First-principles data

Calculations on a Nb_Zr center in hexagonal ZrBr₃ (zirconium tribromide) in P6₃/mcm, #193 (sublattice concentration 1/6) with PBE+D3(BJ) (remark: doubtful: the average over energy may be far from the value at the Fermi level itself, and can even change the other way) yield a density of states N(E) averaged over approximately EF ± 0.4 eV of 0.402 states/eV per atom.

With DFT-r2SCAN, we obtain for monoclinic ordered Sn₀.₅Si₀.₅Ge₄C in Cm, #8 a density of states N(E) averaged over approximately EF ± 0.4 eV of 0.070 states/eV per atom.

Calculations on Si5C4Ge in Cm with BLYP yield a density of states N(E) averaged over approximately EF ± 0.4 eV of 0.094 states/eV per atom.

Calculations on a neutral H interstitial in hcp Cu in P63/mmc (36-atom cell) with DFT-PBEsol yield a density of states N(E) averaged over approximately EF ± 0.4 eV of 0.304 states/eV per atom.

With DFT-PBE, we obtain for a neutral Zr_Ta center in rhombohedral ZrTaC₂ in R3̄m, #166 (calculated in a cell of 28 atoms) a density of states N(E) averaged over approximately EF ± 0.4 eV of 0.262 states/eV per atom.

Calculations on a neutral C vacancy (site 1 of 2) in Zr2CN in P-3m1 (36-atom cell) with DFT-PBEsol yield a density of states N(E) averaged over approximately EF ± 0.4 eV of 0.275 states/eV per atom.

Calculations on monoclinic RhSi (rhodium silicide) in P2₁/c, #14 with DFT-PBE yield a density of states N(E) averaged over approximately EF ± 0.4 eV of 0.155 states/eV per atom.

With DFT-r2SCAN, we obtain for rhombohedral ordered Hf₀.₅Zr₀.₅C in R3̄m, #166 (biaxially strained by +1% in the (0001) plane ({111} in cubic notation)) a density of states N(E) averaged over approximately EF ± 0.4 eV of 0.132 states/eV per atom.

With DFT-PBE, we obtain for cubic ordered Zn₀.₂₅Cd₀.₇₅Te in Pm3̄m, #221 a density of states N(E) averaged over approximately EF ± 0.4 eV of 0.385 states/eV per atom.

Calculations on trigonal TaWS₃Te in P3m1, #156 with rev-vdW-DF2 yield a density of states N(E) averaged over approximately EF ± 0.4 eV of 0.445 states/eV per atom.

Calculations on a neutral V_Sb center (next to 6 Mn, 1 Ni and 3 Pt) in trigonal Mn₃PtNi₂Sb₃ in P3m1, #156 (calculated in a cell of 36 atoms) with DFT-PBEsol yield a density of states N(E) averaged over approximately EF ± 0.4 eV of 0.370 states/eV per atom, a spin polarization ratio near the Fermi energy of 39.71 %, a net spin magnetic moment per cell of 48.46 Bohr magnetons and a largest on-site spin moment of 3.831 Bohr magnetons.

Calculations on a Fe_Ag center in Ag (silver) (12.5% Fe substitution) with DFT-PBE (remark: doubtful) yield a density of states N(E) averaged over approximately EF ± 0.4 eV of 0.704 states/eV per atom and a spin polarization ratio near the Fermi energy of -56.76 %.

With RPBE, we obtain for tetragonal Hf₂Ga in I4/mcm, #140 a density of states N(E) averaged over approximately EF ± 0.4 eV of 0.923 states/eV per atom.

Calculations on a neutral V_Zr center (next to 3 C and 3 N) in trigonal ScZr₂CN₂ in P3m1, #156 (calculated in a cell of 24 atoms) with DFT-PBEsol yield a density of states N(E) averaged over approximately EF ± 0.4 eV of 0.248 states/eV per atom.

With DFT-PBEsol, we obtain for a neutral Sbᵢ center in rhombohedral GeSb₂Se₄ in R3̄m, #166 (calculated in a cell of 28 atoms) a density of states N(E) averaged over approximately EF ± 0.4 eV of 0.424 states/eV per atom.

Calculations on a neutral V_Ge center (site 3 of 3) in hexagonal Ge₃C in P6̄m2, #187 (calculated in a cell of 32 atoms) with LAK yield a density of states N(E) averaged over approximately EF ± 0.4 eV of 0.180 states/eV per atom.